Calculated properties

Formula	Symmetry	System	Functional	Remark	Result
aqueous oxidation of the Si-Si bond of Si(SiH3)2(OH)-SiH3 (a silicon cluster model) by H2O2 with H3O⁺	-	3 extra explicit water molecules, etchant 1 M with components pre-complexed, non-lowest alternative, multi-step oxidation	LC-ωPBE-D3(BJ)/SMD//B3LYP-D4	this method missed its lab check	effective activation Gibbs energy at 25 °C (maximum rise above the lowest preceding minimum, reactants included) 139.1 kJ mol⁻¹
amorphous In-Ga-Zn oxide (In:Ga:Zn = 5:1:6)	-	O atom (bonded to 2 In, 1 Ga and 1 Zn; 3.85 Å from the defect) at an O vacancy holding one H (charge -1; as H on metal; the missing O was bonded to 4 In; nearest metals In at 1.5 Å, In at 2.1 Å, In at 2.2 Å, In at 2.5 Å and Zn at 3.7 Å)	r2SCAN	not checked against measurements; a learned potential made the glass; it may ionize in a larger cell; metals trap two of the electrons, and in HSE06 such forms are almost never as stable as charge +1; without the cell's charged background, about 0.2 eV higher per unit of positive charge; with the core hole its sign may differ	initial-state contribution to the O 1s binding energy shift from the average over O atoms in the defect-free film 0.68 eV; initial-state O 1s core-level shift (CLS) from the same atom's binding energy in the pristine structure 0.07 eV
polar orthorhombic (Pca21) ZrO2 with La on 6.25% of the cation sites and Ta on 6.25% of the cation sites	-	(001) film at 0% biaxial strain, one quasi-random Zr28La2Ta2O64 cell, uniform polarization reversal with the polar and spacer layers swapping roles	r2SCAN+rVV10	-	anion switching displacement relative to the cations (mean) 0.560 Å; effective anion charge averaged over the switching path -1.98 e
SiO2 on Si0.75Ge0.25(110) pseudomorphic to Si	-	Si dangling bond (backed by three Si, a centre of the Pb family) near the interface, 0.7 Å into the Si0.75Ge0.25 from interface 2, total charge 0, reaction: Si-H + H2O → Si-OH + H2	HSE06 + transition-state theory with a kT/h prefactor	one path at one site in one model; the bonds that change differ from those named; the reactants have a lower arrangement; not checked against measurements	decadic logarithm of the forward rate constant in 1/s, corrected for zero-point energy, at 125 °C -1.8; decadic logarithm of the forward rate constant in 1/s, corrected for zero-point energy, at 400 °C 4.5
amorphous Ga-Zn-O with Ga:Zn = 1:2	-	Zn atom (bonded to 3 O; to 4 O without the defect; 2.28 Å from the defect) at an O vacancy holding two H (charge 0; as two H on metals; the missing O was bonded to 4 Zn; nearest metals Zn at 1.6 Å, Zn at 1.8 Å, Zn at 2.3 Å, Zn at 2.6 Å and Zn at 3.4 Å)	r2SCAN	such values missed their lab check; a learned potential made the glass	QCC C_Q for Zn-67 45.4 MHz; ηQ 0.62
CuInP2S6-type monolayer of AgLaP2Se6	-	uniform polarization reversal at fixed lattice	PBEsol	not checked against measurements	ferroelectric switching barrier 217.22 meV per 10-atom cell
SiICH3(ads) → CH3(ads) + SiI(ads) on C49-TiSi2(021) (Si termination, a < c < b)	-	-	r2SCAN+rVV10//rev-vdW-DF2	not checked against measurements	reaction energy with each species adsorbed separately -0.50 eV
3C-SiC:V (F-43m, [V] = 1.5×10²¹ cm⁻³, 3.12% of C sites)	-	without spin-orbit coupling, r2SCAN cell size and shape kept as before doping, periodically spaced neutral dopants, local point group 3m	LAK on r2SCAN geometries	not checked against measurements; the conduction band edge is ill-defined	shift on doping of the fourth-lowest level into which the conduction band edge splits (majority spin) 0.608 eV; spectral weight of the fourth-lowest level into which the conduction band edge splits (majority spin) 16 %
vitreous InGaZnO4	-	reaction Zn-O + HCl → Zn-Cl + H-O of one molecule with one Zn-O bond, one bond picked for a low TS: Zn–O = 1.92 Å, attacked Zn CN 4 (O), leaving O with 2 Ga and 1 Zn, angles to bond 122° and 123°, in the product	r2SCAN+rVV10	a learned potential made the glass; other bonds change too; the molecule falls apart with no barrier; the attacked bond doesn't fully break	separation between the Zn under attack and the departing O 2.24 Å; Zn···Cl separation of the attacked centre and the guest molecule's Cl 2.27 Å; internuclear distance r from the transferred H to the Cl of the attacking molecule 2.88 Å; distance between the leaving O and the transferred H 1.06 Å
amorphous mixed oxide of indium, gallium and zinc in the atomic proportions 4:1:1	-	Zn atom (bonded to 5 O; to 6 O without the defect; 3.91 Å from the defect) at an O vacancy (charge +2; the missing O was bonded to 4 In; nearest metals In at 2.0 Å, In at 2.3 Å, In at 2.5 Å, In at 2.6 Å and In at 3.1 Å)	HSE06 on r2SCAN geometries	such values missed their lab check; a learned potential made the glass; includes a lasting rearrangement of the glass	QCC C_Q for Zn-67 9.2 MHz
initially bare 4H-SiC(11-20) slab + 7.5 S nm⁻²	-	removal of one surface atom as SiS(g), 1.07 nm² surface cell	HSE06//r2SCAN+rVV10	not checked against measurements; an upper bound	E_rem, lowest value among the sites found, any ligands sourced from the surface 5.45 eV
clean RuAl(110)	-	ordered monolayer of the carboxylic acid C12H25NO2 (R-COOH → RCOO* + ½ H2, R = 11-aminoundecyl), areal density 3.99 nm⁻², 1-molecule supercell	rev-vdW-DF2	r2SCAN+rVV10's magnetism here may be an artefact	number of gauche defects in the tails 0 per cell; average number of molecule–surface bonds 2 per molecule; bond distance between the adsorbate O and the surface Al 1.91 Å; bond distance between the adsorbate O and the surface Ru 2.13 Å
the aqueous cleavage of the Si-Si bond of SiH3-SiH3 (a cluster model of silicon) by OH⁻	-	no further explicit waters, etchant at 1 mol/L, associative path	LC-ωPBE-D3(BJ)/SMD//B3LYP-D4	this method missed its lab check; the vibrations don't confirm a saddle; with so few waters the separated reactants lie too high, so the etchant seems too reactive	activation free energy from the separated reactants to the first transition state (Si–O bond formation) at 25 °C 33.1 kJ mol⁻¹
hydroxylated alpha-Al2O3 (0001) carrying 15.3 × 10¹⁴ bridging OH/cm²	-	band of the antisymmetric Si-C stretch of CH3 bonded to Si (mixed with the Al-O stretch of OH bonded to two Al; rock of CH3 bonded to Si; 2 modes per cell) at the reacting site before the step O-SiMe3* + AlMe3 → O-AlMe2* + SiMe4 (earlier: SiMe3(NMe2) binds at O-H and loses NMe2 as HNMe2), cell area 1.4 nm²	r2SCAN+rVV10	such values missed their lab check in r2SCAN+rVV10	lowest harmonic normal-mode frequency within the band 660 1/cm; harmonic wave number of the uppermost mode in the band 667 1/cm
AlN	F-43m	fully relaxed (111)[-1-12] shear deformation	r2SCAN	past the first instability in r2SCAN	relative volume change at 42% shear strain -4.4 %
Mg migration in bulk Mo	-	-	r2SCAN	this method missed its lab check	energy penalty for substitutional occupancy by Mg relative to its most stable state there 0.00 eV; relative energy of the substitutional Mg–vacancy pair on Mo sites, referenced to the most stable Mg state there 2.92 eV